formula, system, functional, remark, initial-state contribution to the O 1s binding energy shift from the average over O atoms in the defect-free film [eV], "O 1s binding energy shift without final-state effects, relative to the same atom in the absence of the defect [eV]"
"amorphous multicomponent oxide with In, Ga and Zn cations in a mole ratio of 2:1:3", "O atom (bonded to 4 In; 3.83 Å from the defect) at an O vacancy holding two H (charge +2; as one H on metal and a hydroxyl; the missing O was bonded to 3 In and 1 Zn; nearest metals In at 2.0 Å, Zn at 2.3 Å, In at 2.4 Å, In at 2.8 Å and Zn at 2.8 Å)", DFT (r2SCAN), "not checked against measurements; a learned potential made the glass; without the cell's charged background, about 0.2 eV higher per unit of positive charge; with the core hole its sign may differ", 0.02, -0.04